| Formula | Space group | System | Method | Remark | Result |
|---|---|---|---|---|---|
| iron bismuth tin oxide (FeBi2SnO6) | #14 | (010)-oriented surface, 9.0 Å film | PBEsol | - | calculated band gap 0.27 eV |
| 1T-platinum diselenide | #164 | 2D form, 2 layers | rev-vdW-DF2 | - | calculated minimum vertical band gap 0.820 eV |
| zirconium ruthenium aluminum carbide (Zr4RuAlC2) | #187 | (11-20)-oriented surface, 6.5 Å film | PBEsol | - | workfunction 3.14 eV |
| vanadium disulfide (VS2) | #64 | 2D form, 2 layers | mBEEF | - | electron affinity (EA) 5.90 eV |
| monazite-type calcium sulphate | - | neutral V_O defect (site 1 of 4), 24-atom cell, from the pure elements | HSE06 | - | defect formation enthalpy ΔH_f 3.18 eV |
| ordered W0.75Mo0.25S0.5Se1.5 | #187 | As_S defect, 1 in 6 | r2SCAN+D3(BJ) | - | lattice parameter a 3.275 angstrom; c-axis length 25.62 angstrom; average bond length at the dopant site (3 nearest neighbors) 2.526 angstrom; change in average atomic volume -0.023 % |
| Au2Ag3Zn6 intermetallic | #12 | (100)-oriented surface, 6.2 Å film | r2SCAN | doubtful | workfunction 4.28 eV |
| MgSc2Ir intermetallic | #225 | (110)-oriented surface, 7.0 Å film | r2SCAN | - | average nearest-neighbor distance ⟨d_NN⟩ 2.799 angstrom; slab thickness between the outermost nuclei 5.952 angstrom; shortest interatomic contact 2.668 angstrom |
| MgLaCuGa2 intermetallic | #119 | Pb_Mg defect, 1 in 5 | HSE12s | - | DOS near E_F (about ±0.4 eV) 0.343 states/eV per atom |
| LiScPdSn intermetallic | #216 | (110)-oriented surface, 4.6 Å film | LDA | - | ionization potential (IP) 2.73 eV |
| hafnium gallium sulfide (HfGaS) | #129 | - | optB88-vdW | - | DOS near E_F (about ±0.4 eV) 0.373 states/eV per atom |
| Sc8P2TeSeS4 | C2/m | - | optB88-vdW | doubtful: it includes the strain energy of another functional's geometry | mixing enthalpy with respect to Imma Sc4PSeS2 and Imma Sc4PTeS2 -10.65 meV atom⁻¹ |
| Pd6Sb2P | P-62m | (10-10) surface, 6.0 Å film | r2SCAN | - | average nearest-neighbor distance ⟨d_NN⟩ 2.516 angstrom; slab thickness between the outermost nuclei 4.179 angstrom; shortest interatomic contact 2.421 angstrom |
| hafnium indium telluride (Hf2InTe4) | #10 | Nb_Hf defect (site 1 of 2), 1 in 8 | r2SCAN+SOC | doubtful: it includes the strain energy of another functional's geometry | substitution energy 1.38 eV |
| scandium hafnium carbide (ScHf5C6) | #12 | (010)-oriented surface, 4.9 Å film | PBEsol | - | workfunction 3.82 eV |
| Zn2BiSbO6 | #148 | Se_O defect, 1 in 18 | HSE12 | - | calculated maximum bandgap in the neighbourhood of the Fermi energy 4.126 eV; calculated HOMO-LUMO energy gap ΔE_HL 4.126 eV |
| iron cobalt germanide (Fe5Co4Ge) | #12 | - | PBEsol | - | spin polarisation in the vicinity of the Fermi level -35.92 %; maximum spin magnetic moment on a single atom 2.759 μ_B |
| potassium lithium gallium arsenide (K2LiGaAs2) | #64 | (110)-oriented surface, 14.4 Å film | HISS | - | calculated minimum vertical band gap 1.801 eV |
| ordered Hf0.25Zr0.75Se2 | #166 | neutral Hf_Zr defect, 24-atom cell | SOGGA | - | calculated HOMO-LUMO energy gap ΔE_HL 0.195 eV |
| Zr3IrRhNiAl3 | #143 | - | TASK | - | DOS near E_F (about ±0.4 eV) 0.447 states/eV per atom |
| 6R-tantalum diselenide | #160 | Ge_Se defect (site 1 of 4), 1 in 16 | r2SCAN | doubtful: the cells may differ in a second way, such as a distortion that only some of them made, so their differences needn't come from the stated change | DOS near E_F (about ±0.4 eV) 0.473 states/eV per atom |
| GaPSe4 | #112 | Si_Ga defect, 1 in 4 | rVV10 | - | calculated maximum bandgap in the neighbourhood of the Fermi energy 0.976 eV; calculated HOMO-LUMO energy gap ΔE_HL 0.000 eV |
| In3SeF7 | - | O_F defect (site 1 of 3) in a sheet, 1 in 21 | r2SCAN | - | total spin magnetic moment of the cell 1 μ_B; maximum spin magnetic moment on a single atom 0.195 μ_B |
| Zr2PtSi2Ge | - | (100)-oriented film, about 8 Å thick (on the ordered crystal's own axes), with Ti for the outermost Ge | r2SCAN | - | magnetization M 0.18 μB/atom |